compound; symmetry; case; functional; remark; surface energy [J/m²]; measured
α-Ta2C; -; (10-10) facet, 10.7 Å film; PBEsol; -; 3.9; -
WMo2; Fmmm, #69; (100) facet, 6.3 Å film; EAM (force field); -; 2.7; -
antifluorite Mg2Si; -; (110) facet, 11.2 Å film; PBE+D3(BJ); doubtful: it includes the strain energy of another functional's geometry; 1.1; -
Li2HfO3; C2/m, #12; (100) facet, 9.3 Å film; rVV10; doubtful: it includes the strain energy of another functional's geometry; 0.8; -
ordered Ge0.5Si0.5O2; I4_1md, #109; (110) facet, 8.6 Å film; PBEsol; -; 1.1; -
Mg3ZnIn2; P-62m; (010) surface, 9.9 Å film; r2SCAN; -; 0.6; -
CdHgZn2S4; P3m1; (11-20) surface, 9.8 Å film; PBEsol; -; 0.3; -
HfTiNbN3; Imm2, #44; (010) facet, 6.5 Å film; PET-OMat-S (machine-learned potential); -; 1.1; -
hcp Y; P63/mmc; (10-11) surface, 5.4 Å film; MACE-MPA-0 (machine-learned potential); -; 0.8; -
ordered Mg0.5Zn0.5O; P4/mmm, #123; (110) facet, 4.2 Å film; PBE+D3; doubtful: it includes the strain energy of another functional's geometry; 1.2; -
WGeSi; Cmcm, #63; (010) facet, 16.1 Å film; WC; doubtful: it includes the strain energy of another functional's geometry; 2.1; -
HfRuTiN3; Imm2, #44; (010) facet, 8.3 Å film; rev-vdW-DF2; doubtful: it includes the strain energy of another functional's geometry; 1.6; -
beta-Si3N4; P6_3/m, #176; (0001) facet, 7.3 Å film; rev-vdW-DF2; doubtful: it includes the strain energy of another functional's geometry; 3.0; Si3N4 (phase not stated): mean surface energy = 1.8 J/m² (clean powder surface)
C16 Zr2Ni; I4/mcm; (101) surface, 6.1 Å film; PET-OMat-S (machine-learned potential); -; 1.6; -
PtF4; Fdd2, #43; (100) facet, 7.0 Å film; PET-OMat-S+D3(BJ) (machine-learned potential); -; 0.9; -
Mo3InSe3; P6_3/m, #176; (10-10) facet, 15.2 Å film; PBE; doubtful: it includes the strain energy of another functional's geometry; 0.0; -